First-principles data

r²SCAN+D3(BJ) run on Al2 In1 N3(010) surface (Cc, #9), 14.6 Å thick finished: electron affinity = 3.50 eV
r2SCAN meta-GGA run on Pd4 Pt1 Ta2(100) surface (C2/m, #12), 4.4 Å thick finished: surface formation energy = 2.20 J/m²
HSE06 hybrid DFT run on Sb2 Ti1 V5 (P-4m2, #115), neutral Sb antisite on the Ti site, 32-atom supercell, elemental reference states (remark: doubtful: it includes the strain energy of another functional's geometry) finished: energy of formation = 2.68 eV
r2SCAN meta-GGA run on La6In2Sb (P-62m) finished: a-axis length = 8.800 Å, unit-cell parameter c = 4.550 Å, theoretical density = 6.448 g cm⁻³, avg. NN distance rNN = 3.333 Å, closest atom–atom distance = 3.228 Å